Calculated properties

Formula & Space group & System & Functional & Remark & Computed largest energy gap near the Fermi level [eV] & Computed HOMO-LUMO gap [eV] & experimental value \\
\hline
chalcopyrite CdSnP₂ & - & Ni_{Sn} defect, 1 in 8 & DFT (LDA) & - & 0.201 & 0.000 & undoped CdSnP2 (I-42d): band gap 1.2 eV \\
rock-salt MgSe & Fm3̄m & Ti_{Mg} defect, 1 in 16 & DFT-HSE06 & doubtful: the run may have ended in a false, metastable or unconverged electronic or spin state & 1.208 & 0.834 & undoped MgSe (zincblende, F-43m): band gap 4.0 eV \\